Computed values

orthorhombic Ca-Zn-Cu compound CaZn2Cu3 (Cmmm); vdW-DF-cx (remark: doubtful); ΔE_mix vs. P6/mmm CaZn5 and P6/mmm CaCu5 -31.59 meV/atom